| Formula | Space group | Case | Method | Remark | Result |
|---|---|---|---|---|---|
| N-covered Ru(0001) at a coverage of 4.0 N atoms/nm², starting from the clean surface | - | reaction 1/2 N2(g) → N(surface), lateral cell area of 0.76 nm² | r2SCAN+rVV10 | this method missed its lab check | mean reaction energy (from zero up to this coverage) -1.24 eV; mean reaction energy (from 1.3 per nm² up to this coverage) -1.15 eV |
| Si–O bond cleavage in SiF3-OSi(OH)3 (a cluster model of SiO2) by H2PO4⁻ in aqueous solution | - | 3 additional explicit water molecules, 1 M etchant, associative mechanism | r2SCAN-D4/SMD//B3LYP-D4 | this method missed its lab check | Gibbs energy of the reactant complex relative to the separated reactants (25 °C) -14.2 kJ/mol; Gibbs energy of the first intermediate relative to the separated reactants (adduct, 25 °C) -32.8 kJ/mol; Gibbs energy of the second transition state relative to the separated reactants (Si-O forms, 25 °C) -8.2 kJ/mol; Gibbs energy of the second intermediate relative to the separated reactants (adduct, 25 °C) -18.3 kJ/mol; Gibbs energy of the third intermediate relative to the separated reactants (adduct, 25 °C) -15.9 kJ/mol; Gibbs energy of the fourth transition state relative to the separated reactants (H transfer, 25 °C) -5.5 kJ/mol |
| Ta(CH3)3(NH3)Cl2 adsorbed on the nitrogen-terminated (10-11) face of epsilon-phase TaN | - | - | optB88-vdW//rev-vdW-DF2 | the same calculation in rev-vdW-DF2 missed its lab check; some starts fell apart, so it may be short-lived | formation energy (against Ta(s), CH4(g), HCl(g), NH3(g) and H2(g)) -3.61 eV |
| the reaction SiCl2* → SiCl* + Cl* on Co/Si-terminated CoSi(100) precovered with 10.2 O per nm² | - | 1.17 nm² cell | optB88-vdW//rev-vdW-DF2 | the same calculation in rev-vdW-DF2 missed its lab check on clean surfaces' barriers; the layer has a lower arrangement that the search missed; the saddle has no imaginary mode on a rigid slab; the surface itself rearranges; the layer rearranges into a lower form than its reference; may include a further rebuilding of the surface | energy of the transition state relative to the gas-phase reactant -2.29 eV; energy of the transition state less that on the clean surface, both relative to the gas -0.21 eV |
| Cu(100) (clean surface) | - | inhibitor layer of (dimethylamino)trimethylsilane (bound by SiMe3(NMe2) → SiC5H14N* + ½ H2), lateral cell area: 1.01 nm² | optB88-vdW//r2SCAN+rVV10 | r2SCAN+rVV10 missed its lab check on layers' densities and losses; the full layer is unfavourable at 200 °C and 100 Pa | reaction energy per added molecule (from 1 to 2 per nm²) -0.17 eV |
| hydroxylated monoclinic HfO2(-111), with 2.3 terminal OH and 2.3 bridging OH per nm² | - | F atom (bonded to Hf of the surface; accepting an H bond from O) of reacted XeF2 (split into Xe (on Hf) and 2 × F (on Hf)), coverage 0.76 per nm² | r2SCAN+rVV10 | other products may be lower | bond length F-Hf (to the surface) 2.04 Å; hydrogen-bond length from H to its acceptor (accepted from O) 1.41 Å; height above the adsorbate-free surface's top heavy atom 0.3 Å |
| gas-phase reaction Hf(MeCp)2(CH3)2 + cyclo[CH2SiH2CH2SiH2] → Hf(CH2SiH2CH2SiH2CH3)(MeCp)2(CH3) | - | second reactant: a molecular model of a carbosilane ring of two Si; surface modeled: a low-k organosilicate | ωB97X-D3(BJ) | - | Si-C distance (reacting bond in the second reactant) 1.89 Å; Si-C Mayer bond order (reacting bond in the second reactant) 1.03; Hirshfeld charge on the Si at the reaction site in the second reactant 0.34 e |
| appearance of Cl⁺ from gaseous MoCl2Br2 under electron impact (co-products: MoClBr2 + 2 e⁻) | - | - | PBE0-D3(BJ)//ωB97X-D3(BJ) | not checked against measurements | thermochemical threshold energy at 0 K 16.43 eV |
| polar orthorhombic Hf0.5Zr0.5O2 containing Ge on 6.25% of cation sites and uncompensated V_O on 1.56% of O sites | - | zero external stress, random alloy modelled by one Hf15Zr15Ge2O63 SQS | r2SCAN+rVV10 | - | effective coordination number of O 3.3; mean bond length of O 2.118 Å |
| reaction SiHCl* → SiH* + Cl* on Si-terminated ZrSi2(021) (axes c < a < b) | - | - | harmonic transition-state theory on rev-vdW-DF2 | this method missed its lab check on barriers | log10 of the forward rate constant in s⁻¹ (200 °C) 8.9; log10 of the forward rate constant in s⁻¹ (300 °C) 9.5; log10 of the forward rate constant in s⁻¹ (400 °C) 10.0; log10 of the backward rate constant in s⁻¹ (300 °C, per site at unit coverages) 2.7 |
| NH2/NH-terminated β-Si3N4(0001) (6.0 NH2 nm⁻², 6.0 NH nm⁻²) | - | band of the N-H stretch of weakly hydrogen-bonded NH bonded to two Si (one mode per cell) at the reacting site before the step N-HfCl3* + NH3 → N-HfCl2(NH2)* + HCl (earlier: HfCl4 binds at N-H and loses Cl as HCl), lateral cell size 1.5 nm² | r2SCAN+rVV10 | not checked against measurements | infrared intensity (per cell, field normal to the surface) 12 km/mol |
| reaction Ba(OH)2(g) + e⁻ → Ba(OH)⁺(g) + OH(g) + 2e⁻ | - | - | r2SCAN-D4//ωB97X-D3(BJ) | not checked against measurements | thermochemical threshold energy at 0 K 8.86 eV |
| Ga2O3 in the amorphous phase | - | Ga atom (bonded to 5 O; 3.92 Å from the defect) at an O vacancy holding one H (charge +1; as H on metal; the missing O was bonded to 3 Ga; nearest metals Ga at 1.9 Å, Ga at 2.2 Å, Ga at 2.3 Å, Ga at 3.3 Å and Ga at 3.7 Å) | HSE06 on r2SCAN geometries | such values missed their lab check; a learned potential made the glass | quadrupole coupling C_Q of ⁷¹Ga -28.6 MHz |
| (Ga, Sb) co-doped rutile TiO2 with 1 Ga and 1 Sb on Ti sites in 8 formula units | - | most stable configuration found, fully relaxed cell, orthorhombic Imm2 | r2SCAN+rVV10 | not checked against measurements | calculated band gap 2.2 eV |
| free-standing (0001) film of 4 cation layers cut from hexagonal (P-3m1) La2O3 | - | Miller indices referred to a 3.9 × 3.9 × 6.1 Å cell, 2×2 surface cell, 5 H2O adsorbed per 53 Å² cell on each surface | r2SCAN+rVV10 | not checked against measurements; the film left that phase as it relaxed, and what it became depends on the search; the phase may yet survive in DFT; sensitive to the arrangement of H | magnitude of the difference between its faces' vacuum levels 0.01 eV |
| orthorhombic IrCuAl2 | Cmme | geometry optimized at the r²SCAN level, axis convention a < c < b | LAK | - | product ρλ of resistivity and mean free path (constant mean free path, along a) 59.7 ×10⁻¹⁶ Ω m²; product ρλ of resistivity and mean free path (constant mean free path, along b) 76.5 ×10⁻¹⁶ Ω m²; product ρλ of resistivity and mean free path (constant mean free path, along c) 140 ×10⁻¹⁶ Ω m²; product ρλ of resistivity and mean free path (constant mean free path, from the conductivity's mean over directions) 81.2 ×10⁻¹⁶ Ω m² |
| bare NiAl(110) | - | C atom (bonded to H, N and 2 C; one of 2 alike) of intact adsorbed SiH3(NiPr2), coverage 1.08 per nm² | PBEsol ΔSCF on r2SCAN+rVV10 geometries | not checked against measurements; partly dissociated, with a bond stretched by over 18%; the hole is probably overscreened in this small cell | core-level C 1s binding-energy shift (relative to C bonded to H, N and 2 C in gaseous SiH3(NiPr2), after adding the adsorbate-free surface's work function) -0.90 eV |
| regular silicon-silicon bond near the interface of SiO2 on Si0.75Ge0.25(001) biaxially strained to match silicon | - | 1.6 Å into the Si0.75Ge0.25 from interface 1, total charge 0, reaction: Si-Si + NH3 → Si-NH2 + H-Si | RPBE | one path at one site in one model; the start differs between HSE06 and r2SCAN; not checked against measurements | energy of the initial state relative to the neutral site alone and NH3 in the gas 1.06 eV |
| pseudomorphic Os on Fe(100) | - | - | RPBE | the same calculation in r2SCAN+rVV10 missed its lab check on wetting | energy per atom to add monolayer 1 from the unstrained bulk metal (negative if it wets) 0.69 eV; energy per atom to add monolayer 2 from the unstrained bulk metal 0.36 eV; energy per atom to add monolayer 3 from the unstrained bulk metal 0.26 eV; change in surface energy from the first monolayer, against the bulk metal 1.35 J/m²; binding energy per atom of the first monolayer against free atoms (positive if bound) 6.90 eV; energy per atom to bury the first monolayer under the substrate's top layer -0.28 eV |
| amorphous oxide with a metal composition of In:Ga:Zn = 10:1:1 | - | O atom (bonded to 3 In and 1 Zn; 3.44 Å from the defect) at interstitial H (charge +1; as a hydroxyl; nearest metals Zn at 2.2 Å, In at 2.6 Å, In at 2.7 Å, In at 2.8 Å and In at 2.9 Å) | LAK on r2SCAN geometries | such values missed their lab check; a learned potential made the glass | quadrupole coupling C_Q of ¹⁷O 2.17 MHz |
| monoclinic IGZO | P2/m | Fe_{Ga}, Ga and Zn ordered in rows, charge +1, spin 2, about Cs symmetry, nucleus: O with 1 Fe at 1.81 Å and 3 In at 2.33 to 2.34 Å, 1.81 Å from the atom with the most spin | DD-PBE0 on HSE06 geometries | - | isotropic ¹⁷O hyperfine coupling a -4.79 MHz; axial ¹⁷O hyperfine coupling b (A∥ = a + 2b) 6.10 MHz; quadrupole coupling eQVzz/h of ¹⁷O -6.08 MHz; net spin on the atom (in its Voronoi cell) -0.004 electrons |
| lanthanum-doped wurtzite GaN (8.33% of cation sites) | - | (0001) film, biaxial strain ε = -3%, one quasi-random cation arrangement in a Ga44La4N48 cell | DFT-PBEsol | the same calculation in r2SCAN+rVV10 missed its lab check | optical permittivity perpendicular to c 6.17; optical permittivity along c 6.58 |
| hydroxylated α-cristobalite SiO2(101) (single silanols, 4.9 OH/nm²) | - | O atom (in C6H19HfInN3O2; bonded to H and In; accepting an H bond from O) of the adsorbed product of the step In-O-H* + Hf(NMe2)4 → In-O-Hf(NMe2)3* + HNMe2 (earlier: InMe3 binds at O-H and loses Me as CH4, then H2O replaces the grafted group's Me with OH, releasing CH4 (twice)), coverage = 0.61/nm2 | r2SCAN ΔSCF on r2SCAN+rVV10 geometries | its lab check passed, but had no case like this; the product may have lower forms | core-level O 1s binding energy (from the vacuum level of the adsorbate-free surface, calibrated to one measured line) 537.30 eV; core-level O 1s binding-energy shift (relative to the substrate's own line) -0.67 eV; initial-state part of the O 1s shift (relative to the substrate's own line) -0.39 eV; final-state (screening) part of the O 1s shift (relative to the substrate's own line) -0.28 eV |
| amorphous oxide with a metal composition of In:Ga:Zn = 2:1:2 | - | O atom (bonded to 1 In, 1 Ga and 2 Zn at 1.87 to 2.26 Å), pristine, quenched model 4 | HSE06 on r2SCAN geometries | such values missed their lab check; a learned potential made the glass | quadrupole coupling C_Q of ¹⁷O 2.21 MHz |